compound; space group; case; theory; result
NaLaSrSSe2; Cmcm; -; PBEsol; "average electronic part of the relative permittivity 6.243; long-wavelength index of refraction (isotropic average) 2.499"
MgBaSbH; P3m1; -; PBEsol; "average electronic part of the relative permittivity 9.536; long-wavelength index of refraction (isotropic average) 3.088; birefringence n_∥ − n_⊥ relative to the optic axis -0.163"
GaYO3; R3c; -; EV93; "average electronic part of the relative permittivity 4.348; long-wavelength index of refraction (isotropic average) 2.085; birefringence n_∥ − n_⊥ relative to the optic axis -0.068"
AuNaF4; I4/mcm; -; PBEsol; "average electronic part of the relative permittivity 2.541; long-wavelength index of refraction (isotropic average) 1.594; birefringence n_∥ − n_⊥ relative to the optic axis 0.043"
Zn3CaSeTe3; R3m; external pressure of 4 GPa; r²SCAN+D4; "average electronic part of the relative permittivity 6.556; long-wavelength index of refraction (isotropic average) 2.560; birefringence n_∥ − n_⊥ relative to the optic axis -0.140"
Ca3Ta2O8; R-3m; -; EV93; "average electronic part of the relative permittivity 3.464; long-wavelength index of refraction (isotropic average) 1.861; birefringence n_∥ − n_⊥ relative to the optic axis 0.047"
stannite-type ZnCu2SiS4; -; -; AK13; "average electronic part of the relative permittivity 6.114; long-wavelength index of refraction (isotropic average) 2.473; birefringence n_∥ − n_⊥ relative to the optic axis 0.089"
TaLiNa2O4; Cm; -; r²SCAN; "average electronic part of the relative permittivity 3.339; long-wavelength index of refraction (isotropic average) 1.827"